DFT results

Compound, Space group, Case, Theory, Remark, Result
trigonal ordered In0.25Al0.75P0.5Sb0.5, P3m1, -, SevenNet-l3i5 (machine-learned potential), -, K_0 58 GPa
tetragonal TaPt8 (110), I4/mmm, d_slab = 17.7 Å, PBEsol, -, work function φ 5.46 eV
Cs2RbGaF6, Fm-3m, "neutral Cs-on-Rb antisite, 40-atom cell, from the pure elements", r2SCAN+D3(BJ), -, defect formation energy 0.48 eV
tetragonal RuIr4Co3 (110), P4/mmm, d_slab = 9.3 Å, N12, doubtful, work function φ 4.87 eV